First-principles data

Task: estimate the RPBE result for AlBaGeH (space group P3m1, #156).
Answer: formation energy -0.47 eV per atom